Calculated properties

We ran transition-state theory on HSE06-D3(BJ)//r2SCAN+rVV10 on the reaction O-H* + HfCl4 → O-HfCl3* + HCl at a full inhibitor layer of butanethiol (bound by BuSH + OH* → C4H9S* + H2O; 5.7 per nm²), less one molecule per cell, on OH-terminated wz-CoO(0001), 5.7 bridge-bonded OH per nm², a model for cobalt's native oxide (lateral cell area 1.40 nm², under 10 Pa of gas) (remark: not checked against measurements; from a constrained structure, not a true saddle; the top may be a constrained point on the way into the layer; with estimated vibrations) and found that its log₁₀ of the net reaction rate per surface site (s⁻¹) at 150 °C, side reactions ignored is -3.2, its log₁₀ of the net reaction rate per surface site (s⁻¹) at 250 °C, side reactions ignored is -2.5 and its log₁₀ of the net reaction rate per surface site (s⁻¹) at 350 °C, side reactions ignored is -2.1.
When a surface Ga atom (bonded to 3 O, and to O of the adsorbate; 1.3 Å below the adsorbate-free surface's top heavy atom) beside intact adsorbed O3 on amorphous InGaZnO4 with 6.9 OH per nm² (coverage 0.86 per nm²) is calculated with r2SCAN ΔSCF on r2SCAN+rVV10 geometries (remark: its lab check passed, but had no case like this; one small patch, and a learned potential made the glass; the surface is metastable, as it has a lower form; its calibration, in a metal, may not carry over; a bond of the surface opens), the Ga 2p3/2 XPS peak position on a binding-energy scale zeroed at the adsorbate-free surface's vacuum level and calibrated with one measured line is 1122.18 eV.
When the recoil ejection of F from the surface of OH/H-terminated Si(100)-(2×1) (one of each per dimer, all OH on the same side of the row) after replacement of 2.5 OH per nm² by F (F coordinated to 1 Si of the surface and sitting 0.60 Å below the top atom, one run after a 6.895 eV kick straight out along the normal, lateral cell area 1.18 nm², 0 K) is calculated with r2SCAN molecular dynamics, the potential energy change at 6.72 fs is 1.55 eV, the potential energy change at 14.71 fs is 3.18 eV, the potential energy change at 23.71 fs is 4.26 eV, the potential energy change at 34.21 fs is 4.98 eV, the potential energy change at 47.71 fs is 5.44 eV and the potential energy change at 62.71 fs is 5.57 eV.
We ran r2SCAN on r2SCAN+rVV10 geometries on an F atom (bonded to 3 Mo of the surface) of the adsorbed product of the step WF6 → WF5* + F* on clean Mo(110) (surface concentration Γ = 0.89 nm⁻²) (remark: the product may have lower forms) and found that its Bader charge on F in the ground state is -0.74 e, its Bader atomic charge q(F) in the core-hole final state, hole charge counted is -0.08 e and its adsorbate Bader electron gain in the core-hole state (overstates charge transfer) is 0.38.
When the Si$_{Ga}$ defect in ZB GaAs (charge +1, Td symmetry, local vibrational mode: the only one, 3-fold degenerate) is calculated with PBEsol at r2SCAN's lattice, the harmonic wavenumber for a supercell of 64 lattice sites with single-k-point sampling is 369 cm-1.
When an O atom (bonded to 4 In; 3.93 Å from the defect) at an O vacancy (charge 0; the missing O was bonded to 4 In; nearest metals In at 2.0 Å, In at 2.1 Å, In at 2.3 Å, In at 2.4 Å and In at 3.5 Å) in amorphous In-Zn oxide (In:Zn = 5:1) is calculated with r²SCAN (remark: such values missed their lab check; a learned potential made the glass; it may ionize in a larger cell), the ¹⁷O QCC (C_Q) is 2.78 MHz and the quadrupolar asymmetry parameter η$_{Q}$ is 0.36.
When the splitting of surface-bound Al(CH$_{3}$CH(CH$_{2}$)CH$_{3}$)2(Me-amd) into the adsorbates Al(CH$_{3}$CH(CH$_{2}$)CH$_{3}$)2 and Me-amd on CoAl(110) terminated by a mixed Al–Co layer (Me-amd: N,N'-dimethylacetamidinate) is calculated with RPBE//rev-vdW-DF2 (remark: this method puts whole depositions too far uphill; the program warned about an electronic state), the reaction energy E$_{rxn}$, non-interacting separate adsorbates is -0.60 eV.
We ran GGA-PBEsol on monoclinic (P21/c) ZrO2 with Lu on 3.12% of the cation sites and Ta on 3.12% of the cation sites (stress-free, one quasi-random Zr30LuTaO64 cell) (remark: not checked against measurements) and found that its shortest lattice parameter of the pseudocubic cell is 5.128 Å, its middle pseudocubic lattice parameter is 5.210 Å and its longest pseudocubic lattice parameter is 5.295 Å.